Simulation summary

formula & space group & system & functional & calculated band gap [eV] \\
\hline
Ba$_{2}$TiSnO$_{6}$ & P4/mmm & +4.5% uniaxial deformation along [110] & HSE & 3.1 \\
SrHgBr$_{3}$ & R3c & - & HSE & 0.0 \\